DFT results

When a neutral native S interstitial in CoNi5S8 in I-4m2 (28-atom cell, chemical potentials of the pure elements) is calculated with vdW-DF2 (remark: doubtful: it includes the strain energy of another functional's geometry), the E_form is 4.7 eV.